formula; space group; system; theory; remark; result
NiI2* → NiI* + I* on the Al-terminated NiAl(100) surface; -; -; r2SCAN+rVV10//rev-vdW-DF2; the same calculation in rev-vdW-DF2 missed its lab check; activation energy from the adsorbed reactant 0.07 eV
H2O(ads) → OH(ads) + H(ads) on Mo(321) at an I precoverage of 6.3 nm⁻²; -; 1.11 nm² surface supercell; RPBE//rev-vdW-DF2; -; "activation energy from the adsorbed reactant 0.57 eV; reverse reaction barrier with respect to separately adsorbed products 1.56 eV; transition-state energy relative to that on the clean surface, both referenced to the gas phase 0.36 eV"
an N vacancy near the interface of Si3N4 on GaN(1-100); -; 5.2 Å into the amorphous Si3N4 from interface 2, at a site bonded to 3 Si; HSE06 hybrid DFT; "one site in one model; its rebonding leaves an atom further out short of a bond; this method missed its lab check"; "effective correlation energy U (negative for negative-U behavior), charge state +2 -0.56 eV; effective correlation energy U (negative for negative-U behavior), charge state +1 1.66 eV"
iridium; Fm-3m, No. 225; vacancy-assisted Sc migration, substituting for Ir, as a complex with a vacant Ir site; r2SCAN meta-GGA; not checked against measurements; "activation energy for migration in three dimensions 2.51 eV; E_saddle,max (solute hops) − E_min (solute–vacancy pair) 1.13 eV; vacancy–solute binding energy, positive for attraction -0.01 eV"
Al(CH3)2Cl on Al/Cu-terminated η2-CuAl(001) (axis setting b < c < a); -; -; rev-vdW-DF2; -; "ΔE_ZPE,ads 0.02 eV; net atoms-in-molecules (AIM) charge of the adsorbate -0.34 e; work-function difference between the surface with and without the adsorbate, one adsorbate per 1.23 nm² -0.04 eV; harmonic ν_max of the adsorbate 3014 1/cm"
glassy Ga2O3; -; "O atom (bonded to 3 Ga; 2.34 Å from the defect) at an O vacancy with one H 3.0 Å away (charge -1; as H on metal; the missing O was bonded to 3 Ga; the metals nearest to the vacant site are Ga at 1.5 Å, Ga at 1.8 Å, Ga at 2.3 Å, Ga at 3.2 Å and Ga at 3.5 Å)"; LAK on r2SCAN geometries; "such values missed their lab check; a learned potential made the glass; metals trap two of the electrons"; ¹⁷O NMR quadrupolar coupling parameter C_Q 6.07 MHz
aqueous Si-N bond cleavage of SiF2-NH within the ring cluster SiF2NH(SiH2NH)3 (silicon nitride model) by F⁻; -; microsolvated by 3 extra waters, 1 mol/L etchant, associative route; ωB97M-V/C-PCM//B3LYP-D4; "this method missed its lab check; ωB97M-V's Si-N barriers are far below those from measured etch rates"; "maximum Gibbs energy rise from the reactants or any on- or off-path minimum to a later transition state at 25 °C 68.9 kJ mol⁻¹; log10(k_Eyring/s⁻¹) per bond at 25 °C with 1 mol/L etchant 0.7"
4H-silicon carbide; P6_3mc, No. 186; defect pair of Cl replacing C and P replacing C (Cl_C–P_C), 4H polytype, charge 0, Cs symmetry, local vibrational mode: the 2nd highest of 3, in a phonon gap; r2SCAN meta-GGA; its lab check passed, but had no case like this; harmonic wavenumber 664 1/cm